DFT results

strontium nickel arsenide (SrNi2As2) [I4/mmm, tetragonal], under biaxial strain of +2% in the (001) plane by PET-MAD-S 1.6 (machine-learned potential) => strain energy 5.383 meV atom⁻¹, direction-averaged in-plane stress σip (positive for tension) 2.301 GPa
barium strontium tin oxide (BaSr2Sn3O6) [C2, monoclinic], under biaxial strain of -2.4% in the (001) plane by r²SCAN => strain energy 8.332 meV atom⁻¹, direction-averaged in-plane stress σip (positive for tension) -3.363 GPa
ordered Ga0.25Al0.75N [P3m1, trigonal], uniaxial strain ∥ [0001]: +1.6% by GGA-PBEsol => strain energy 2.546 meV atom⁻¹, σ_uniaxial (tensile > 0) 5.170 GPa
Lu2ScInN4 [I-4m2], -2.25% biaxial strain in the (110) plane by MACE-MPA-0 (machine-learned potential) => strain energy 18.16 meV atom⁻¹, direction-averaged in-plane stress σip (positive for tension) -10.49 GPa
titanium cobalt nickel silicide (TiCoNiSi6) [P3m1, trigonal], uniaxial strain ∥ [11-20]: -1% by PET-OMat-S (machine-learned potential) => strain energy 0.564 meV atom⁻¹, σ_uniaxial (tensile > 0) -1.276 GPa
disodium carbonate [C2/m, monoclinic], uniaxial strain ∥ [001]: +1% by GGA-PBEsol => strain energy 0.081 meV atom⁻¹, σ_uniaxial (tensile > 0) 0.477 GPa
lead hafnium tin oxide (Pb2HfSnO6) [Pmm2, orthorhombic], biaxially strained by +3.6% in the (001) plane, cell otherwise fixed by CHGNet 0.3.0 (machine-learned potential) => strain energy 28.02 meV atom⁻¹, direction-averaged in-plane stress σip (positive for tension) 8.216 GPa
magnesium cadmium zinc telluride (MgCdZn2Te4) [Cm, monoclinic], biaxially strained by +2.25% in the (001) plane, cell otherwise fixed by PET-OMat-S (machine-learned potential) => strain energy 8.299 meV atom⁻¹, direction-averaged in-plane stress σip (positive for tension) 1.737 GPa